Relaxed structures from a DFT study of the reaction NH3(g) + CH3* → NH2* + CH4(g) (exchange with a surface group; the molecule's H atom bonds to the surface group's C atom, and the rest of the molecule stays on the surface) at a surface Ga atom on otherwise clean GaN(10-10), with one Mg atom in the nearest like top site that isn't bonded to the site

They can include metastable forms and reference structures, such as a clean host or a free molecule. Learned potentials proposed many of the starting structures, and made any amorphous part.

A slab (CGa47H23MgN49, net moment 1 μB), relaxed in r2SCAN+rVV10 with the first 48 atoms held:
121
Lattice="12.7076 0 0 0 10.3482 0 0 0 25" pbc="T T F"
H 0 4.658 6
H 3.177 4.658 6
H 6.354 4.658 6
H 9.531 4.658 6
H 0 9.832 6
H 3.177 9.832 6
H 6.354 9.832 6
H 9.531 9.832 6
H 0 2.281 6.529
H 3.177 2.281 6.529
H 6.354 2.281 6.529
H 9.531 2.281 6.529
H 0 7.455 6.529
H 3.177 7.455 6.529
H 6.354 7.455 6.529
H 9.531 7.455 6.529
Ga 0 0 7.483
Ga 3.177 0 7.483
Ga 6.354 0 7.483
Ga 9.531 0 7.483
N 0 1.949 7.483
N 3.177 1.949 7.483
N 6.354 1.949 7.483
N 9.531 1.949 7.483
Ga 0 5.174 7.483
Ga 3.177 5.174 7.483
Ga 6.354 5.174 7.483
Ga 9.531 5.174 7.483
N 0 7.123 7.483
N 3.177 7.123 7.483
N 6.354 7.123 7.483
N 9.531 7.123 7.483
Ga 1.589 2.587 8.4
Ga 4.765 2.587 8.4
Ga 7.942 2.587 8.4
Ga 11.119 2.587 8.4
N 1.589 4.536 8.4
N 4.765 4.536 8.4
N 7.942 4.536 8.4
N 11.119 4.536 8.4
Ga 1.589 7.761 8.4
Ga 4.765 7.761 8.4
Ga 7.942 7.761 8.4
Ga 11.119 7.761 8.4
N 1.589 9.71 8.4
N 4.765 9.71 8.4
N 7.942 9.71 8.4
N 11.119 9.71 8.4
N 1.599 1.934 10.222
N 4.772 1.933 10.208
N 7.93 1.932 10.219
N 11.115 1.937 10.218
Ga 1.587 5.126 10.237
Ga 4.772 5.131 10.234
Ga 7.944 5.123 10.244
N 1.588 7.091 10.22
N 4.765 7.095 10.221
N 7.942 7.092 10.217
N 11.12 7.09 10.221
Ga 1.588 10.324 10.241
Ga 4.768 10.328 10.237
Ga 7.942 10.325 10.238
Ga 11.117 10.326 10.239
Ga 11.112 5.122 10.251
Ga 0.015 2.565 11.143
Ga 9.51 2.58 11.126
Ga 3.175 7.771 11.089
Ga 6.358 7.769 11.092
Ga 9.53 7.758 11.1
Ga 12.706 7.762 11.096
N 3.179 9.693 11.15
Ga 3.197 2.554 11.175
Ga 6.34 2.565 11.168
N 0.012 4.521 11.175
N 3.179 4.518 11.166
N 6.344 4.517 11.161
N 9.526 4.524 11.175
N 6.358 9.7 11.159
N 9.528 9.695 11.16
N 12.704 9.69 11.153
Ga 3.21 0.013 13.048
N 3.265 1.925 12.971
N 6.36 1.941 13.006
N 9.499 1.92 12.99
N 12.649 1.902 12.974
Ga 3.172 5.142 12.996
Ga 6.421 5.116 13.02
N 0.01 7.096 13.009
N 3.165 7.091 13.003
N 6.36 7.073 12.983
N 9.525 7.08 12.992
Ga 6.355 0.003 13.058
Ga 9.501 5.122 13.105
Ga 12.669 5.141 13.059
Ga 9.535 10.328 13.059
Ga 12.669 10.334 13.056
Ga 11.099 2.726 13.585
Ga 4.774 7.918 13.588
Ga 7.941 7.905 13.623
Ga 11.11 7.905 13.627
Ga 1.588 7.975 13.614
Ga 7.929 2.668 13.85
N 1.591 4.467 13.814
Mg 1.606 2.439 13.926
N 4.773 4.522 13.855
N 7.93 4.523 13.941
N 11.109 4.523 13.907
N 4.778 9.691 13.881
N 7.941 9.7 13.914
N 11.104 9.691 13.909
N 1.59 9.769 13.883
Ga 4.776 2.527 13.987
H 4.793 4.84 14.824
H 7.981 0.639 15.289
N 7.967 1.634 15.616
C 4.679 2.118 15.926
H 4.958 1.08 16.119
H 7.135 1.782 16.179
H 8.781 1.815 16.193
H 3.654 2.238 16.299
H 5.295 2.795 16.529

A slab (CGa47H23MgN49, net moment 1 μB), relaxed in r2SCAN+rVV10 with the first 48 atoms held:
121
Lattice="12.7076 0 0 0 10.3482 0 0 0 25" pbc="T T F"
H 0 4.658 6
H 3.177 4.658 6
H 6.354 4.658 6
H 9.531 4.658 6
H 0 9.832 6
H 3.177 9.832 6
H 6.354 9.832 6
H 9.531 9.832 6
H 0 2.281 6.529
H 3.177 2.281 6.529
H 6.354 2.281 6.529
H 9.531 2.281 6.529
H 0 7.455 6.529
H 3.177 7.455 6.529
H 6.354 7.455 6.529
H 9.531 7.455 6.529
Ga 0 0 7.483
Ga 3.177 0 7.483
Ga 6.354 0 7.483
Ga 9.531 0 7.483
N 0 1.949 7.483
N 3.177 1.949 7.483
N 6.354 1.949 7.483
N 9.531 1.949 7.483
Ga 0 5.174 7.483
Ga 3.177 5.174 7.483
Ga 6.354 5.174 7.483
Ga 9.531 5.174 7.483
N 0 7.123 7.483
N 3.177 7.123 7.483
N 6.354 7.123 7.483
N 9.531 7.123 7.483
Ga 1.589 2.587 8.4
Ga 4.765 2.587 8.4
Ga 7.942 2.587 8.4
Ga 11.119 2.587 8.4
N 1.589 4.536 8.4
N 4.765 4.536 8.4
N 7.942 4.536 8.4
N 11.119 4.536 8.4
Ga 1.589 7.761 8.4
Ga 4.765 7.761 8.4
Ga 7.942 7.761 8.4
Ga 11.119 7.761 8.4
N 1.589 9.71 8.4
N 4.765 9.71 8.4
N 7.942 9.71 8.4
N 11.119 9.71 8.4
N 1.601 1.934 10.223
N 4.758 1.931 10.21
N 7.932 1.933 10.221
N 11.126 1.934 10.218
Ga 1.589 5.124 10.237
Ga 4.767 5.132 10.232
Ga 7.944 5.127 10.243
Ga 11.116 5.124 10.248
N 1.589 7.09 10.219
N 4.766 7.096 10.22
N 7.942 7.094 10.22
N 11.117 7.091 10.22
Ga 1.589 10.327 10.239
Ga 4.765 10.325 10.24
Ga 7.943 10.32 10.245
Ga 11.118 10.322 10.242
Ga 6.323 2.564 11.139
Ga 9.528 2.578 11.102
Ga 3.176 7.773 11.086
Ga 6.357 7.776 11.093
Ga 9.531 7.766 11.102
Ga 12.705 7.763 11.092
Ga 0.027 2.563 11.159
Ga 3.185 2.551 11.202
N 0.011 4.519 11.169
N 3.182 4.514 11.162
N 6.342 4.516 11.16
N 9.528 4.521 11.174
N 0.001 9.691 11.153
N 3.174 9.696 11.153
N 6.353 9.704 11.163
N 9.532 9.701 11.168
Ga 3.196 0.023 13.05
N 3.241 1.938 13.003
N 6.347 1.933 12.994
N 9.513 1.915 12.997
N 12.67 1.909 12.985
Ga 3.171 5.134 12.991
Ga 6.397 5.133 13.016
Ga 12.673 5.137 13.048
N -0.001 7.088 12.995
N 3.175 7.082 12.992
N 6.356 7.077 12.985
N 9.528 7.082 12.994
Ga 9.527 5.135 13.099
Ga 6.359 10.342 13.086
Ga 9.53 10.32 13.095
Ga 12.681 10.341 13.051
Ga 7.925 2.726 13.624
Ga 11.119 2.724 13.602
Ga 1.588 7.936 13.592
Ga 4.77 7.925 13.589
Ga 7.941 7.912 13.624
Ga 11.114 7.91 13.628
N 1.591 4.492 13.81
N 4.771 4.518 13.86
N 7.932 4.524 13.911
N 11.116 4.522 13.909
N 1.589 9.721 13.885
N 4.764 9.695 13.881
N 7.939 9.697 13.899
N 11.12 9.695 13.911
Ga 4.767 2.522 14.01
Mg 1.594 2.466 14.082
H 4.79 4.839 14.827
H 1.542 0.479 15.521
N 1.538 1.432 15.934
C 4.881 2.11 15.938
H 4.613 1.068 16.123
H 5.908 2.248 16.288
H 0.726 1.506 16.536
H 2.362 1.512 16.522
H 4.251 2.772 16.541

A slab (CGa47H23MgN49, net moment 1 μB), relaxed in r2SCAN+rVV10 with the first 48 atoms held:
121
Lattice="12.7076 0 0 0 10.3482 0 0 0 25" pbc="T T F"
H 0 4.658 6
H 3.177 4.658 6
H 6.354 4.658 6
H 9.531 4.658 6
H 0 9.832 6
H 3.177 9.832 6
H 6.354 9.832 6
H 9.531 9.832 6
H 0 2.281 6.529
H 3.177 2.281 6.529
H 6.354 2.281 6.529
H 9.531 2.281 6.529
H 0 7.455 6.529
H 3.177 7.455 6.529
H 6.354 7.455 6.529
H 9.531 7.455 6.529
Ga 0 0 7.483
Ga 3.177 0 7.483
Ga 6.354 0 7.483
Ga 9.531 0 7.483
N 0 1.949 7.483
N 3.177 1.949 7.483
N 6.354 1.949 7.483
N 9.531 1.949 7.483
Ga 0 5.174 7.483
Ga 3.177 5.174 7.483
Ga 6.354 5.174 7.483
Ga 9.531 5.174 7.483
N 0 7.123 7.483
N 3.177 7.123 7.483
N 6.354 7.123 7.483
N 9.531 7.123 7.483
Ga 1.589 2.587 8.4
Ga 4.765 2.587 8.4
Ga 7.942 2.587 8.4
Ga 11.119 2.587 8.4
N 1.589 4.536 8.4
N 4.765 4.536 8.4
N 7.942 4.536 8.4
N 11.119 4.536 8.4
Ga 1.589 7.761 8.4
Ga 4.765 7.761 8.4
Ga 7.942 7.761 8.4
Ga 11.119 7.761 8.4
N 1.589 9.71 8.4
N 4.765 9.71 8.4
N 7.942 9.71 8.4
N 11.119 9.71 8.4
N 1.6 1.934 10.223
N 4.757 1.931 10.21
N 7.932 1.933 10.221
N 11.126 1.934 10.218
Ga 1.589 5.124 10.237
Ga 4.767 5.131 10.232
Ga 7.944 5.127 10.243
Ga 11.117 5.124 10.248
N 1.589 7.09 10.219
N 4.767 7.095 10.22
N 7.942 7.094 10.22
N 11.117 7.091 10.22
Ga 1.589 10.327 10.239
Ga 4.765 10.325 10.24
Ga 7.943 10.32 10.245
Ga 11.118 10.322 10.242
Ga 6.323 2.563 11.14
Ga 9.528 2.578 11.103
Ga 3.176 7.772 11.086
Ga 6.357 7.776 11.093
Ga 9.531 7.766 11.102
Ga 12.705 7.763 11.091
Ga 0.027 2.563 11.159
Ga 3.184 2.551 11.202
N 0.011 4.519 11.169
N 3.182 4.514 11.162
N 6.342 4.516 11.16
N 9.528 4.521 11.174
N 0.001 9.691 11.153
N 3.174 9.696 11.153
N 6.353 9.704 11.163
N 9.532 9.701 11.168
Ga 3.197 0.023 13.049
N 3.24 1.937 13.003
N 6.347 1.933 12.995
N 9.513 1.915 12.998
N 12.67 1.909 12.985
Ga 3.171 5.133 12.991
Ga 6.397 5.133 13.016
Ga 12.674 5.136 13.049
N -0.001 7.088 12.995
N 3.176 7.081 12.992
N 6.357 7.077 12.985
N 9.528 7.082 12.994
Ga 12.681 10.341 13.05
Ga 9.527 5.135 13.099
Ga 6.359 10.341 13.086
Ga 9.53 10.32 13.095
Ga 7.925 2.726 13.624
Ga 11.119 2.724 13.602
Ga 1.589 7.935 13.592
Ga 4.77 7.924 13.588
Ga 7.941 7.912 13.624
Ga 11.114 7.91 13.628
N 1.591 4.491 13.811
N 4.771 4.518 13.859
N 7.932 4.524 13.911
N 11.116 4.522 13.908
N 1.589 9.72 13.883
N 4.764 9.695 13.88
N 7.939 9.697 13.899
N 11.12 9.695 13.91
Ga 4.766 2.522 14.011
Mg 1.594 2.465 14.084
H 4.79 4.839 14.827
H 1.545 0.471 15.505
N 1.516 1.419 15.93
C 4.867 2.117 15.94
H 4.63 1.068 16.125
H 5.881 2.295 16.309
H 0.684 1.469 16.507
H 2.319 1.503 16.546
H 4.202 2.759 16.527

A slab (Ga47H19MgN49, net moment 1 μB), relaxed in r2SCAN+rVV10 with the first 48 atoms held:
116
Lattice="12.7076 0 0 0 10.3482 0 0 0 25" pbc="T T F"
H 0 4.658 6
H 3.177 4.658 6
H 6.354 4.658 6
H 9.531 4.658 6
H 0 9.832 6
H 3.177 9.832 6
H 6.354 9.832 6
H 9.531 9.832 6
H 0 2.281 6.529
H 3.177 2.281 6.529
H 6.354 2.281 6.529
H 9.531 2.281 6.529
H 0 7.455 6.529
H 3.177 7.455 6.529
H 6.354 7.455 6.529
H 9.531 7.455 6.529
Ga 0 0 7.483
Ga 3.177 0 7.483
Ga 6.354 0 7.483
Ga 9.531 0 7.483
N 0 1.949 7.483
N 3.177 1.949 7.483
N 6.354 1.949 7.483
N 9.531 1.949 7.483
Ga 0 5.174 7.483
Ga 3.177 5.174 7.483
Ga 6.354 5.174 7.483
Ga 9.531 5.174 7.483
N 0 7.123 7.483
N 3.177 7.123 7.483
N 6.354 7.123 7.483
N 9.531 7.123 7.483
Ga 1.589 2.587 8.4
Ga 4.765 2.587 8.4
Ga 7.942 2.587 8.4
Ga 11.119 2.587 8.4
N 1.589 4.536 8.4
N 4.765 4.536 8.4
N 7.942 4.536 8.4
N 11.119 4.536 8.4
Ga 1.589 7.761 8.4
Ga 4.765 7.761 8.4
Ga 7.942 7.761 8.4
Ga 11.119 7.761 8.4
N 1.589 9.71 8.4
N 4.765 9.71 8.4
N 7.942 9.71 8.4
N 11.119 9.71 8.4
N 1.604 1.94 10.248
N 4.748 1.93 10.194
N 7.959 1.922 10.19
N 11.105 1.94 10.236
Ga 1.588 5.123 10.243
Ga 4.763 5.136 10.23
Ga 7.956 5.129 10.239
N 1.591 7.091 10.224
N 4.755 7.094 10.218
N 7.95 7.092 10.216
N 11.118 7.09 10.223
Ga 1.587 10.325 10.246
Ga 4.766 10.324 10.232
Ga 7.951 10.316 10.237
Ga 11.111 10.326 10.247
Ga 11.109 5.119 10.255
Ga 6.357 2.575 11.055
N 6.343 4.525 11.138
Ga 3.174 7.775 11.097
Ga 6.357 7.756 11.079
Ga 9.532 7.769 11.111
Ga 12.704 7.762 11.1
N 6.354 9.675 11.123
Ga 0.002 2.566 11.16
Ga 3.207 2.554 11.208
Ga 9.494 2.57 11.17
N 0.012 4.521 11.179
N 3.183 4.515 11.184
N 9.525 4.514 11.18
N 3.18 9.703 11.163
N 9.53 9.706 11.18
N 12.705 9.692 11.155
N 6.393 1.895 12.797
N 12.627 1.906 12.994
Ga 3.174 5.144 13.015
Ga 6.429 5.132 12.994
N 0.011 7.095 13.011
N 3.175 7.095 13.02
N 6.348 7.075 12.973
N 9.524 7.068 12.993
Ga 6.376 10.328 13.003
Ga 3.219 0.01 13.069
N 3.312 1.934 13.068
N 9.439 1.93 13.091
Ga 9.497 5.109 13.11
Ga 12.664 5.139 13.063
Ga 9.515 10.335 13.121
Ga 12.661 10.335 13.061
Ga 11.068 2.721 13.637
Ga 4.783 7.938 13.598
Ga 7.94 7.9 13.622
Ga 11.104 7.897 13.631
Ga 1.585 7.976 13.618
N 1.59 4.473 13.824
Mg 1.592 2.444 13.939
Ga 4.947 2.535 13.862
Ga 7.785 2.665 13.888
N 4.786 4.497 13.868
N 7.916 4.523 13.926
N 11.108 4.525 13.914
N 4.799 9.715 13.889
N 7.919 9.686 13.898
N 11.107 9.681 13.911
N 1.591 9.773 13.882
H 4.843 4.82 14.834
N 6.291 2.258 15.367
H 6.298 1.286 15.675
H 6.284 2.838 16.201
